First-principles data

marcasite FeS$_{2}$ [Pnnm] | r²SCAN, of the electrons alone | real part of the refractive index: 3.909 | birefringence: 0.357 [lab value: FeS2 (Pa-3): refractive index 2.6 (at 550 nm)]
monoclinic Na$_{2}$O$_{9}$ThTi$_{3}$ [P2$_{1}$/c] | r²SCAN, of the electrons alone, at long wavelengths | real part of the refractive index: 2.368 | birefringence: 0.028
tetragonal Bi$_{2}$Cl$_{3}$NaO$_{2}$ [I4/mmm] | r²SCAN, of the electrons alone, at long wavelengths | real part of the refractive index: 2.099 | birefringence: 0.316
tetragonal ordered SrHf$_{0.5}$Zr$_{0.5}$O$_{3}$ [I4/m] | r²SCAN, of the electrons alone, at long wavelengths | real part of the refractive index: 2.041 | birefringence: 0.027
orthorhombic CaLiN [Pnma] | r²SCAN, of the electrons alone, at long wavelengths | real part of the refractive index: 2.298 | birefringence: 0.072
Na4Cr2O8·3H2O [Fdd2] | r²SCAN, of the electrons alone, at long wavelengths | real part of the refractive index: 1.622 | birefringence: 0.029
tetragonal CaMgN$_{4}$Zr$_{2}$ [I$\bar{4}$m2] | r²SCAN, of the electrons alone, at long wavelengths | real part of the refractive index: 2.973 | birefringence: 0.217
orthorhombic FH$_{2}$Li$_{3}$ [Cmcm] | r²SCAN, of the electrons alone, at long wavelengths | real part of the refractive index: 1.632 | birefringence: 0.115
orthorhombic Cu$_{3}$PSSe$_{3}$ [Pmn2$_{1}$] | r²SCAN, of the electrons alone, at long wavelengths | real part of the refractive index: 3.303 | birefringence: 0.054
Th2Si(P2O7)3 [P-1] | r²SCAN, of the electrons alone, at long wavelengths | real part of the refractive index: 1.623 | birefringence: 0.052
orthorhombic CsO$_{3}$V [Pbcm] | r²SCAN, of the electrons alone, at long wavelengths | real part of the refractive index: 1.756 | birefringence: 0.090
KC4N3 [Pmmn] | r²SCAN, of the electrons alone, at long wavelengths | real part of the refractive index: 1.522 | birefringence: 0.239
RbBiB2O6 [Ama2] | r²SCAN, of the electrons alone, at long wavelengths | real part of the refractive index: 1.873 | birefringence: 0.123
monoclinic CsF$_{6}$LuNa$_{2}$ [P2$_{1}$] | r²SCAN, of the electrons alone, at long wavelengths | real part of the refractive index: 1.425 | birefringence: 0.016
CaPbO2 [C2/c] | r²SCAN, of the electrons alone, at long wavelengths | real part of the refractive index: 2.423 | birefringence: 0.176
KI3O8 [P-421m] | r²SCAN, of the electrons alone, at long wavelengths | real part of the refractive index: 1.802 | birefringence: 0.215
tetragonal AlH$_{4}$Li [I$\bar{4}$] | r²SCAN, of the electrons alone, at long wavelengths | real part of the refractive index: 1.494 | birefringence: 0.015
hexagonal BaGa$_{12}$O$_{19}$ [P6$_{3}$mc] | r²SCAN, of the electrons alone, at long wavelengths | real part of the refractive index: 1.984 | birefringence: 0.020
monoclinic Na$_{2}$O$_{4}$TiZn [P2/c] | r²SCAN, of the electrons alone, at long wavelengths | real part of the refractive index: 2.012 | birefringence: 0.373
monoclinic O$_{12}$Ti$_{3}$WY$_{2}$ [P2$_{1}$/c] | r²SCAN, of the electrons alone, at long wavelengths | real part of the refractive index: 2.331 | birefringence: 0.184
cubic KORb [F$\bar{4}$3m] | PBEsol, of the electrons alone, at long wavelengths | real part of the refractive index: 1.843 | birefringence: 0.000
trigonal CuTe$_{2}$Y [P3m1] | r²SCAN, of the electrons alone, at long wavelengths | real part of the refractive index: 3.255 | birefringence: 0.036
rhombohedral LaO$_{2}$Tl [R$\bar{3}$m] | r²SCAN, of the electrons alone, at long wavelengths | real part of the refractive index: 2.432 | birefringence: 0.101
hexagonal CuGeO$_{7}$Tb$_{3}$ [P6$_{3}$] | r²SCAN, of the electrons alone, at long wavelengths | real part of the refractive index: 2.115 | birefringence: 0.047